Simulation summary

Formula; Space group; System; Theory; Remark; Result
KAu3Sn3; Pmmn; r2SCAN structure, axes a < b < c; HSE; -; ballistic-limit conductance per cross-sectional area, current crossing the (111) plane 0.389 ×10¹⁵ S/m²
LaPt2Si2; P4/nmm; r2SCAN structure; r²SCAN with spin–orbit coupling; -; "ballistic-limit conductance per cross-sectional area, current crossing the (001) plane 0.232 ×10¹⁵ S/m²; ballistic-limit conductance per cross-sectional area, current crossing the (100) plane 0.624 ×10¹⁵ S/m²; ballistic-limit conductance per cross-sectional area, current crossing the (110) plane 0.622 ×10¹⁵ S/m²; ballistic-limit conductance per cross-sectional area, current crossing the (101) plane 0.581 ×10¹⁵ S/m²; ballistic-limit conductance per cross-sectional area, current crossing the (111) plane 0.598 ×10¹⁵ S/m²"
α-ZrPt; -; r2SCAN structure, axes a < c < b; HSE; the lattice has imaginary phonons at 295 K in one or more functionals; ballistic-limit conductance per cross-sectional area, current crossing the (111) plane 0.453 ×10¹⁵ S/m²
SrSn4; Cmcm; r2SCAN structure, axes a < c < b; r²SCAN; -; ballistic-limit conductance per cross-sectional area, current crossing the (111) plane 0.554 ×10¹⁵ S/m²
Nb5Ge3B; P63/mcm; r2SCAN structure; r²SCAN; -; "ballistic-limit conductance per cross-sectional area, current crossing the (0001) plane 0.542 ×10¹⁵ S/m²; ballistic-limit conductance per cross-sectional area, current crossing the (10-10) plane 0.435 ×10¹⁵ S/m²; ballistic-limit conductance per cross-sectional area, current crossing the (11-20) plane 0.437 ×10¹⁵ S/m²; ballistic-limit conductance per cross-sectional area, current crossing the (10-11) plane 0.490 ×10¹⁵ S/m²"
AlB2-type VB2; P6/mmm; -; GGA-PBEsol; not checked against measurements; "ballistic-limit conductance per cross-sectional area, current crossing the (0001) plane 1.17 ×10¹⁵ S/m²; ballistic-limit conductance per cross-sectional area, current crossing the (10-10) plane 1.02 ×10¹⁵ S/m²; ballistic-limit conductance per cross-sectional area, current crossing the (11-20) plane 1.02 ×10¹⁵ S/m²; ballistic-limit conductance per cross-sectional area, current crossing the (10-11) plane 1.06 ×10¹⁵ S/m²; direction-averaged specific Sharvin conductance 1.06 ×10¹⁵ S/m²"
Lu2Ni2In; Cmmm; r2SCAN structure, axes c < a < b; r²SCAN; -; "ballistic-limit conductance per cross-sectional area, current crossing the (001) plane 0.549 ×10¹⁵ S/m²; ballistic-limit conductance per cross-sectional area, current crossing the (100) plane 0.630 ×10¹⁵ S/m²; ballistic-limit conductance per cross-sectional area, current crossing the (010) plane 0.314 ×10¹⁵ S/m²; ballistic-limit conductance per cross-sectional area, current crossing the (110) plane 0.624 ×10¹⁵ S/m²; ballistic-limit conductance per cross-sectional area, current crossing the (101) plane 0.682 ×10¹⁵ S/m²; ballistic-limit conductance per cross-sectional area, current crossing the (011) plane 0.554 ×10¹⁵ S/m²"
YCd3; Cmcm; r2SCAN structure, axes c < a < b; r²SCAN with spin–orbit coupling; -; "ballistic-limit conductance per cross-sectional area, current crossing the (001) plane 0.554 ×10¹⁵ S/m²; ballistic-limit conductance per cross-sectional area, current crossing the (100) plane 0.402 ×10¹⁵ S/m²; ballistic-limit conductance per cross-sectional area, current crossing the (010) plane 0.422 ×10¹⁵ S/m²; ballistic-limit conductance per cross-sectional area, current crossing the (110) plane 0.409 ×10¹⁵ S/m²; ballistic-limit conductance per cross-sectional area, current crossing the (101) plane 0.521 ×10¹⁵ S/m²; ballistic-limit conductance per cross-sectional area, current crossing the (011) plane 0.544 ×10¹⁵ S/m²"
LaAuBi2; P4/nmm; r2SCAN structure; r²SCAN with spin–orbit coupling; without dispersion, so weakly bound layers or chains may lie too far apart; "ballistic-limit conductance per cross-sectional area, current crossing the (001) plane 0.145 ×10¹⁵ S/m²; ballistic-limit conductance per cross-sectional area, current crossing the (100) plane 0.255 ×10¹⁵ S/m²; ballistic-limit conductance per cross-sectional area, current crossing the (110) plane 0.243 ×10¹⁵ S/m²; ballistic-limit conductance per cross-sectional area, current crossing the (101) plane 0.240 ×10¹⁵ S/m²; ballistic-limit conductance per cross-sectional area, current crossing the (111) plane 0.234 ×10¹⁵ S/m²"
B19 WIr; -; r2SCAN structure, axes b < a < c; HSE; -; ballistic-limit conductance per cross-sectional area, current crossing the (111) plane 1.01 ×10¹⁵ S/m²
LaPdSb2; P4/nmm; r2SCAN structure; r²SCAN with spin–orbit coupling; without dispersion, so weakly bound layers or chains may lie too far apart; "ballistic-limit conductance per cross-sectional area, current crossing the (001) plane 0.182 ×10¹⁵ S/m²; ballistic-limit conductance per cross-sectional area, current crossing the (100) plane 0.464 ×10¹⁵ S/m²; ballistic-limit conductance per cross-sectional area, current crossing the (110) plane 0.447 ×10¹⁵ S/m²; ballistic-limit conductance per cross-sectional area, current crossing the (101) plane 0.431 ×10¹⁵ S/m²; ballistic-limit conductance per cross-sectional area, current crossing the (111) plane 0.430 ×10¹⁵ S/m²"
Lu2Ni12As7; P-6; r2SCAN structure; LAK; -; "ballistic-limit conductance per cross-sectional area, current crossing the (0001) plane 0.414 ×10¹⁵ S/m²; ballistic-limit conductance per cross-sectional area, current crossing the (10-10) plane 0.175 ×10¹⁵ S/m²; ballistic-limit conductance per cross-sectional area, current crossing the (11-20) plane 0.177 ×10¹⁵ S/m²; ballistic-limit conductance per cross-sectional area, current crossing the (10-11) plane 0.387 ×10¹⁵ S/m²"
Zr5Sb3P; P63/mcm; r2SCAN structure; r²SCAN; -; "ballistic-limit conductance per cross-sectional area, current crossing the (0001) plane 0.467 ×10¹⁵ S/m²; ballistic-limit conductance per cross-sectional area, current crossing the (10-10) plane 0.338 ×10¹⁵ S/m²; ballistic-limit conductance per cross-sectional area, current crossing the (11-20) plane 0.340 ×10¹⁵ S/m²; ballistic-limit conductance per cross-sectional area, current crossing the (10-11) plane 0.424 ×10¹⁵ S/m²"
ScGe2; Cmcm; r2SCAN structure, axes c < a < b; r²SCAN with spin–orbit coupling; -; ballistic-limit conductance per cross-sectional area, current crossing the (111) plane 0.623 ×10¹⁵ S/m²
RhSn2; Cmce; r2SCAN structure, axes b < c < a; LAK; -; ballistic-limit conductance per cross-sectional area, current crossing the (111) plane 0.364 ×10¹⁵ S/m²
half-Heusler MgAuSn; -; -; r²SCAN; not checked against measurements; "ballistic-limit conductance per cross-sectional area, current crossing the (001) plane 0.624 ×10¹⁵ S/m²; ballistic-limit conductance per cross-sectional area, current crossing the (110) plane 0.613 ×10¹⁵ S/m²; ballistic-limit conductance per cross-sectional area, current crossing the (111) plane 0.636 ×10¹⁵ S/m²; direction-averaged specific Sharvin conductance 0.625 ×10¹⁵ S/m²"